Within B2GP-PLYP-D3(BJ)//ωB97X-D3(BJ), gaseous SnF4(NH3) (name: amminetetrafluorotin) (remark: not checked against measurements) is found to have a first vertical ionization energy of 13.37 eV, an adiabatic ionization potential (cation consists of loosely bound fragments) of 10.66 eV, a vertical electron affinity (VEA) of 0.50 eV, an adiabatic electron affinity (AEA) of 1.45 eV and an anion vertical detachment energy of 2.99 eV.

Within r2SCAN with HSE06 band edges, an interstitial Ni atom in ordered PbZr0.5Ti0.5O3 in R3m (remark: a lower state may be missing; a further charge may be stable) is found to have a maximum stable charge state of 4 e and a lowest stable defect charge state of 0.00 e.

An O atom (bonded to 2 In and 2 Ga; to 2 In and 1 Ga without the defect; 2.82 Å from the defect) at an O vacancy holding two H (charge +2; as one H on metal and a hydroxyl; the missing O was bonded to 1 In, 1 Ga and 1 Zn; nearest metals Ga at 1.6 Å, Zn at 2.0 Å, Zn at 3.0 Å, In at 3.0 Å and In at 3.6 Å) in low-density a-InGaZnO4 (ρ = 5.24 g/cm³) was studied in r²SCAN (remark: not checked against measurements; a learned potential made the glass; without the cell's charged background, about 0.2 eV higher per unit of positive charge; with the core hole its sign may differ), where its initial-state contribution to the O 1s binding energy shift from the average over O atoms in the defect-free film equals 0.32 eV and its initial-state O 1s core-level binding energy shift relative to the same atom in the defect-free structure equals 0.40 eV.

Within r2SCAN ΔSCF on r2SCAN+rVV10 geometries, a surface Al atom (bonded to 5 O; 1.4 Å below the adsorbate-free surface's top heavy atom) beside the adsorbed product of the step O-H* + MoF6 → O-MoF5* + HF on α-Al2O3 (0001) (hydroxylated, bridging OH: 15.3 nm⁻²) (surface coverage 0.73 nm⁻²) (remark: its lab check passed, but had no case like this; the product may have lower forms) is found to have an Al 2p3/2 binding energy shift relative to the substrate peak of 0.57 eV, an Al 2p3/2 XPS shift due to initial-state effects, measured from the substrate's own peak of 0.39 eV and a relaxation contribution to the Al 2p3/2 chemical shift with respect to the substrate peak of 0.18 eV.